Sc6CuZn5 (Cmmm) by DFT (r2SCAN) → ΔEf -0.38 eV per atom
EuPuN2 (R-3m) by DFT (r2SCAN) → ΔEf -1.46 eV per atom
Al3CuSc2 (#25) by DFT (r2SCAN) → ΔEf -0.47 eV per atom
Zn6La5Ba (#65) by DFT (r2SCAN) → ΔEf -0.28 eV per atom